Computed values

Compound  Space group  Theory  Result
perovskite NaMnF3  -  r2SCAN+U  largest site-resolved magnetic moment 4.25 Bohr magnetons; saturation magnetization 0.00 T; energy gain of the FM state over the most stable alternative spin configuration -22.4 meV per magnetic atom
Li4CaZnFe4O10  Cm  DFT (r2SCAN)  largest site-resolved magnetic moment 3.55 Bohr magnetons; saturation magnetization 0.00 T; energy gain of the FM state over the most stable alternative spin configuration -285.8 meV per magnetic atom
NpOsSi  Pnma  DFT (r2SCAN)  largest site-resolved magnetic moment 3.24 Bohr magnetons; saturation magnetization 0.00 T; unsigned degree of spin polarisation at EF 0.0 %; energy gain of the FM state over the most stable alternative spin configuration -6 meV per magnetic atom
Ni3Os2O8  P1  r2SCAN+U  largest site-resolved magnetic moment 1.63 Bohr magnetons; saturation magnetization 0.17 T